Computed values

| formula | space group | case | functional | minimum Co–Co nearest-neighbor distance [Å] | closest Co···Si contact [Å] | minimum Si–Si nearest-neighbor distance [Å] |
|---|---|---|---|---|---|---|
| CoSi | P2₁3, No. 198 | randomly distributed Co vacancies, defect-to-lattice-site ratio 12.0:100, corresponding to 24% of the cobalt positions | PBEsol | 2.59 | 2.20 | 2.39 |
| CoSi₂ | Fm-3m, No. 225 | randomly distributed Co vacancies, defect-to-lattice-site ratio 2.9:100, corresponding to 9% of the cobalt positions | PBEsol | 3.55 | 2.26 | 2.37 |